First-principles data

AlAgSeS (I2_12_12_1, #24)
functional: r2SCAN+D4
theoretical VBM–CBM gap: 2.1 eV

ScNdTe3 (Cmcm, #63)
functional: DFT-r2SCAN
remark: 4f levels left out
theoretical VBM–CBM gap: 0.0 eV

HfCuCsTe3 (Cmcm, #63)
functional: DFT-r2SCAN
theoretical VBM–CBM gap: 0.0 eV

LuSbO4 (Cmmm)
functional: DFT-HSE06
theoretical VBM–CBM gap: 3.2 eV

V2TlCs3O6F2 (P-3m1, #164)
functional: BEEF-vdW
theoretical VBM–CBM gap: 3.7 eV

alpha-quartz SiO2 (P3_221, #154)
functional: DFT-HSE06
theoretical VBM–CBM gap: 7.9 eV
observed: band gap 9.0 eV (quartz, approximate)

Al6Sr (P4_2/mnm, #136)
functional: DFT-PBEsol
theoretical VBM–CBM gap: 0.0 eV

TlBi2CuSe4 (R3m)
functional: DFT-HSE06
theoretical VBM–CBM gap: 0.7 eV

SrUO4 (R-3m)
functional: DFT-r2SCAN
theoretical VBM–CBM gap: 2.3 eV

Au3Li (Pm-3m, #221)
functional: DFT-PBE
theoretical VBM–CBM gap: 0.0 eV

YCl3 (C2/m)
functional: DFT-HSE06
theoretical VBM–CBM gap: 6.0 eV

ThSiO4 (I4_1/amd, #141)
functional: DFT-HSE06
theoretical VBM–CBM gap: 6.9 eV

Al2CaSi2 (P-3m1, #164)
functional: DFT-r2SCAN
theoretical VBM–CBM gap: 0.0 eV
observed: band gap 0 eV (Al2CaSi2 type, a metal, no gap)

K4UO5 (P-1)
functional: DFT-HSE06
theoretical VBM–CBM gap: 4.0 eV

GaLi3GeO5 (C2/m, #12)
functional: DFT-HSE06
theoretical VBM–CBM gap: 5.9 eV

BiRb2F5 (Cmcm, #63)
functional: DFT-r2SCAN
theoretical VBM–CBM gap: 5.7 eV